| crystal | system | theory | remark | result |
|---|---|---|---|---|
| c-CCCHCHCHCH/Mo(110) | - | rev-vdW-DF2 | - | d<sub>min</sub>(C–Mo), adsorbate C to surface Mo 2.20 Å; d<sub>max</sub>(C-C) within the adsorbate 1.45 Å |
| am-InGaZnO<sub>4</sub> | O atom (bonded to 2 In, 1 Ga and 1 Zn; 3.87 Å from the defect) at an O vacancy holding one H (charge +1; as H on metal; the missing O was bonded to 1 In, 1 Ga and 1 Zn; nearest metals In at 1.9 Å, Ga at 2.3 Å, Zn at 2.4 Å, In at 2.8 Å and In at 3.4 Å) | LAK on r²SCAN geometries | such values missed their lab check; a learned potential made the glass | ¹⁷O C_Q -2.23 MHz |
| initially bare Ni(100), after adsorbing 12.5 N per nm² | reaction 1/2 N2(g) → N(surface), 0.96 nm² cell | RPBE//r²SCAN+rVV10 | r2SCAN+rVV10 missed its lab check; a lower structure may exist; a rebuilt layer, which a real surface needn't reach; its electronic state is in doubt; the slab may be too thin | integral reaction energy at this coverage, averaged from zero coverage 0.12 eV; ΔE<sub>r</sub> averaged over the coverage interval starting at 8.3 nm⁻² and ending at this coverage 1.07 eV |
| hydroxylated (0001) slab of hexagonal La<sub>2</sub>O<sub>3</sub> (OH coverage: 10.0 nm⁻²) | C atom (in C6H16HfN2; bonded to 3 H and C; one of 2 alike) of the adsorbed product of the step O-H* + O-Hf(NEtMe)3* → (O)2Hf(NEtMe)2* + HNEtMe (earlier: Hf(NEtMe)4 binds at O-H and loses NEtMe as HNEtMe), coverage 0.83 per nm² | r²SCAN ΔSCF on r²SCAN+rVV10 geometries | its lab check passed, but had no case like this; one of several forms of this termination; the surface is metastable, as it has a lower form; the product may have lower forms; a little less sure, as it converged slowly | binding energy E<sub>b</sub> of the carbon 1s level with respect to the vacuum level of the surface without adsorbates (calibrated to one measured line) 288.58 eV |
| a-In–Ga–Zn–O with cation ratio In:Ga:Zn = 1:1:2 | Ga atom (neighbours O at 1.78, 1.83, 1.86 and 1.90 Å; nearest metal Ga at 2.78 Å; 2.56 Å from the defect) at interstitial H (charge 0; as H on metal; nearest metals Zn at 1.7 Å, Zn at 2.0 Å, Ga at 2.6 Å, Ga at 3.3 Å and In at 3.3 Å) | r²SCAN | a learned potential made the glass; the structure isn't a minimum in HSE06; this method's Ga and In couplings were 30 to 70% too small in two measured radicals; the isotropic part lacks core polarization; this form is never the stable one in HSE06 | isotropic average Tr(A)/3 of the ⁶⁹Ga hyperfine tensor -42.3 MHz; principal value of A(⁶⁹Ga) with the smallest magnitude -41.3 MHz; intermediate-magnitude principal value of the ⁶⁹Ga hyperfine tensor -41.7 MHz; ⁶⁹Ga hyperfine principal value (largest in magnitude) -43.9 MHz |
| one Hf atom on free-standing graphene with a divacancy whose 4 rim atoms each carry one H | - | RPBE on r²SCAN+rVV10 geometries | the same calculation in r2SCAN+rVV10 missed its lab check | transition-state energy relative to the isolated atom, for passage through the sheet -1.34 eV; E<sub>TS</sub> for penetration vs. adatom on the pristine sheet -0.46 eV |
| pristine monoclinic HfO<sub>2</sub>(-111) | one impact of a neutral 35 eV Ar atom, incident along the normal, on a line that passes 0.80 Å from O 1.2 Å below the top and 1.59 Å from Hf 1.2 Å below the top, slab at 0 K, depths below the host's highest atom, negative above it | r²SCAN molecular dynamics | one trajectory, not a mean | distance from the projectile to the nearest atom at 40.1 fs 2.15 Å; distance from the projectile to the nearest atom at 79.4 fs 2.13 Å; distance from the projectile to the nearest atom at 119.8 fs 2.59 Å; distance from the projectile to the nearest atom at 175.9 fs 3.18 Å; distance from the projectile to the nearest atom at 211.9 fs 3.68 Å |
| SiO<sub>2</sub> (amorphous, Si-CH<sub>3</sub> surface density 4.1/nm²) | reaction Ru(tmm)(CO)3 → Ru(tmm)(CO)2* + CO (Ru(tmm)(CO)3 = tricarbonyl(trimethylenemethane)ruthenium), 1.45 nm² cell, gas at 10 Pa | transition-state theory on ωB97M-V//r²SCAN+rVV10 | r2SCAN+rVV10 missed its lab check on sticking probabilities; may include the release of crowding strain; one patch of a glass that a learned potential made; the saddle may be that of another motion; the slab may have a lower form | Arrhenius activation energy E<sub>a</sub> with the adsorbed state as initial state, T = 250 °C 1.61 eV; log10 k<sub>fwd</sub> (k<sub>fwd</sub> in s⁻¹, adsorbed reactant) at 250 °C -0.7; log10 of the rate constant of the reverse reaction in s⁻¹ at 250 °C 8.6; decadic logarithm of the reaction probability per incident molecule at 250 °C -13.0 |
| pristine TiN(100) | tetrakis(dimethylamido)molybdenum adsorbed on a full inhibitor layer of bis(dimethylamino)dimethylsilane (bound by SiMe2(NMe2)2 → SiC4H12N* + C2H6N*; 1.1 per nm²), 1.78 nm² cell | transition-state theory on optB88-vdW//r²SCAN+rVV10 | not checked against measurements; its electronic state is in doubt; with estimated vibrations | activation energy for molecular desorption from the Arrhenius equation at 250 °C 0.80 eV; common logarithm of k<sub>des</sub> in s⁻¹ for the molecularly adsorbed species leaving intact at 150 °C 9.0; common logarithm of k<sub>des</sub> in s⁻¹ for the molecularly adsorbed species leaving intact at 250 °C 10.9; common logarithm of k<sub>des</sub> in s⁻¹ for the molecularly adsorbed species leaving intact at 350 °C 12.1 |
| 3C-SiC | vacancy–hydrogen defect pair (V<sub>Si</sub>–H<sub>i</sub>), 3C polytype, charge 0, spin 3/2, about C3v symmetry, nucleus: C with 3 Si at 1.85 Å, with the most spin, mean of 3 alike | HSE | a state with opposed spins is lower; not HSE06's ground state | smallest-magnitude principal component of the carbon-13 HFC tensor 11.9 MHz; ¹³C hyperfine principal value A<sub>2</sub> (intermediate in magnitude) 12.1 MHz; A(¹³C) principal value (largest in magnitude) 76.2 MHz; core-polarization correction to the ¹³C Fermi-contact hyperfine coupling -24.6 MHz |
| the reaction Ru(chd)(CO)3* → Ru(CO)3* + chd* on Ru(0001) precovered with 3.8 NH per nm² | 1.59 nm² cell, chd: 1,3-cyclohexadiene | optB88-vdW//rev-vdW-DF2 | the same calculation in rev-vdW-DF2 missed its lab check on clean surfaces' barriers; the barrier may be too high, as the path starts above the reactants' lowest state; only an estimate, as no saddle converged; the clean surface's value is doubtful | ΔE<sub>a</sub>,app (covered − clean), with gas-phase reference states 1.20 eV |
| H<sub>2</sub> adsorbed on Rh(111) with a precoverage of 3.0 CH<sub>2</sub>CHCH<sub>2</sub> nm⁻² | 1.01 nm² cell | RPBE//rev-vdW-DF2 | the same calculation in rev-vdW-DF2 missed its lab check on clean surfaces; an adsorbed state may be short-lived; it may split as it lands | chemisorption or physisorption energy (negative if bound) 0.02 eV; change in adsorption energy relative to the clean surface (positive = weaker binding) 0.24 eV |